Computed values

## BaCuBi2 [P4/nmm]
r2SCAN+rVV10 results
bismuth 6p occupation number per atom: 3.9
Bi 6p-band center vs. EF (occupied states): -2.07 eV

## Co2TiIn [P4/mmm]
DFT-r2SCAN results
indium 5p occupation number per atom: 2.6
In 5p-band center vs. EF (occupied states): -3.58 eV

## Ag3Ba2Sb5 [C2/c, No. 15]
r2SCAN+rVV10 results
antimony 5p occupation number per atom: 3.8
Sb 5p-band center vs. EF (occupied states): -2.85 eV

## C11H12N2S [P-1, No. 2]
r2SCAN+rVV10 results
carbon 2p occupation number per atom: 2.8
DOS-weighted average of E − E_VBM over occupied C 2p states: -4.95 eV
hydrogen 1s occupation number per atom: 0.7
DOS-weighted average of E − E_VBM over occupied H 1s states: -5.43 eV
nitrogen 2p occupation number per atom: 3.5
DOS-weighted average of E − E_VBM over occupied N 2p states: -4.55 eV

## C16H8O10V2 [I4_122, No. 98]
r2SCAN+rVV10 results
vanadium 3d occupation number per atom: 3.1
DOS-weighted average of E − E_VBM over occupied V 3d states: -2.24 eV
hydrogen 1s occupation number per atom: 0.5
DOS-weighted average of E − E_VBM over occupied H 1s states: -6.71 eV
carbon 2p occupation number per atom: 2.4
DOS-weighted average of E − E_VBM over occupied C 2p states: -5.81 eV

## Ga2IrRhFe2Ti2 [P-4m2, No. 115]
DFT-r2SCAN results
iridium 5d occupation number per atom: 8.0
Ir 5d-band center vs. EF (occupied states): -3.95 eV
gallium 4s occupation number per atom: 1.2
Ga 4s-band center vs. EF (occupied states): -8.04 eV
gallium 4p occupation number per atom: 2.5
Ga 4p-band center vs. EF (occupied states): -4.14 eV

## IrO2H5Cl6 [C2/c]
r2SCAN+rVV10 results
iridium 5d occupation number per atom: 6.9
DOS-weighted average of E − E_VBM over occupied Ir 5d states: -3.84 eV
oxygen 2p occupation number per atom: 5.0
DOS-weighted average of E − E_VBM over occupied O 2p states: -5.66 eV
hydrogen 1s occupation number per atom: 0.4
DOS-weighted average of E − E_VBM over occupied H 1s states: -8.48 eV

## Pd2Ni2Zr2HfAs4 [Pm, No. 6]
DFT-r2SCAN results
hafnium 5d occupation number per atom: 3.1
Hf 5d-band center vs. EF (occupied states): -3.25 eV
zirconium 4d occupation number per atom: 3.1
Zr 4d-band center vs. EF (occupied states): -3.09 eV
nickel 3d occupation number per atom: 8.9
Ni 3d-band center vs. EF (occupied states): -2.36 eV

## CuRb2Cl7 [I4/mmm, No. 139]
r2SCAN+rVV10 results
rubidium 4p occupation number per atom: 6.0
DOS-weighted average of E − E_VBM over occupied Rb 4p states: -8.95 eV
copper 3d occupation number per atom: 9.3
DOS-weighted average of E − E_VBM over occupied Cu 3d states: -2.62 eV
chlorine 3p occupation number per atom: 5.4
DOS-weighted average of E − E_VBM over occupied Cl 3p states: -1.76 eV

## C2H6BaN8O4 [C2/c, No. 15]
r2SCAN+rVV10 results
barium 5p occupation number per atom: 6.0
DOS-weighted average of E − E_VBM over occupied Ba 5p states: -10.76 eV
carbon 2p occupation number per atom: 1.9
DOS-weighted average of E − E_VBM over occupied C 2p states: -6.54 eV
oxygen 2p occupation number per atom: 4.9
DOS-weighted average of E − E_VBM over occupied O 2p states: -3.72 eV

## rock salt tin monosulfide [Fm-3m, No. 225]
DFT-r2SCAN results
tin 5s occupation number per atom: 1.9
Sn 5s-band center vs. EF (occupied states): -6.33 eV
tin 5p occupation number per atom: 1.6
sulfur 3p occupation number per atom: 4.6
S 3p-band center vs. EF (occupied states): -3.98 eV

## Au2PtCoLa6 [P2_1/c, No. 14]
DFT-r2SCAN results
platinum 5d occupation number per atom: 8.9
Pt 5d-band center vs. EF (occupied states): -3.91 eV
gold 5d occupation number per atom: 9.5
Au 5d-band center vs. EF (occupied states): -5.03 eV

## Pd2La2Ge3 [Cmcm, No. 63]
DFT-r2SCAN results
lanthanum 5d occupation number per atom: 2.2
La 5d-band center vs. EF (occupied states): -2.54 eV
lanthanum 4f occupation number per atom: 0.2
La 4f-band center vs. EF (occupied states): -1.86 eV
palladium 4d occupation number per atom: 9.2
Pd 4d-band center vs. EF (occupied states): -3.27 eV

## Sr2Te2S5 [P-1, No. 2]
r2SCAN+rVV10 results
tellurium 5s occupation number per atom: 1.8
DOS-weighted average of E − E_VBM over occupied Te 5s states: -11.94 eV
tellurium 5p occupation number per atom: 3.5
sulfur 3p occupation number per atom: 4.8
DOS-weighted average of E − E_VBM over occupied S 3p states: -2.75 eV

## Ti4Fe2Ba2O13 [C2/m, No. 12]
r2SCAN+U results
barium 5p occupation number per atom: 5.9
DOS-weighted average of E − E_VBM over occupied Ba 5p states: -10.55 eV
iron 3d occupation number per atom: 5.7
DOS-weighted average of E − E_VBM over occupied Fe 3d states: -5.36 eV
titanium 3d occupation number per atom: 1.9
DOS-weighted average of E − E_VBM over occupied Ti 3d states: -3.06 eV

## Hg2Li2TeO6 [C2/m, No. 12]
DFT-r2SCAN results
mercury 5d occupation number per atom: 9.7
DOS-weighted average of E − E_VBM over occupied Hg 5d states: -5.76 eV
tellurium 5s occupation number per atom: 0.7
DOS-weighted average of E − E_VBM over occupied Te 5s states: -9.08 eV
tellurium 5p occupation number per atom: 1.3
DOS-weighted average of E − E_VBM over occupied Te 5p states: -4.91 eV

## SnCdKBr5 [C2/c, No. 15]
r2SCAN+rVV10 results
tin 5p occupation number per atom: 1.4
bromine 4p occupation number per atom: 5.5
DOS-weighted average of E − E_VBM over occupied Br 4p states: -2.46 eV

## scandium chloride [R-3, No. 148]
r2SCAN+rVV10 results
scandium 3d occupation number per atom: 1.5
chlorine 3p occupation number per atom: 5.4
DOS-weighted average of E − E_VBM over occupied Cl 3p states: -1.42 eV

## Pt2GdSi [Pnma, No. 62]
DFT-r2SCAN results
silicon 3p occupation number per atom: 2.9
Si 3p-band center vs. EF (occupied states): -4.36 eV

## CuPt3Ba2Si4 [P-4m2, No. 115]
DFT-r2SCAN results
silicon 3p occupation number per atom: 3.1
Si 3p-band center vs. EF (occupied states): -3.25 eV

## Sn2AlBa2 [C2/m, No. 12]
DFT-r2SCAN results
tin 5p occupation number per atom: 3.5
Sn 5p-band center vs. EF (occupied states): -1.92 eV

## SnLa4Te2Se [P2/m, No. 10]
r2SCAN+rVV10 results
lanthanum 5d occupation number per atom: 2.1
La 5d-band center vs. EF (occupied states): -2.76 eV
lanthanum 4f occupation number per atom: 0.2
La 4f-band center vs. EF (occupied states): -1.98 eV
tin 5s occupation number per atom: 1.3
Sn 5s-band center vs. EF (occupied states): -7.00 eV

## TiUF7 [P2_1, No. 4]
r2SCAN+U results
fluorine 2p occupation number per atom: 5.5
DOS-weighted average of E − E_VBM over occupied F 2p states: -5.68 eV

## MoV2Zr [Immm, No. 71]
DFT-r2SCAN results
zirconium 4d occupation number per atom: 3.2
Zr 4d-band center vs. EF (occupied states): -1.85 eV
vanadium 3d occupation number per atom: 3.8
V 3d-band center vs. EF (occupied states): -1.33 eV
molybdenum 4d occupation number per atom: 5.5
Mo 4d-band center vs. EF (occupied states): -1.88 eV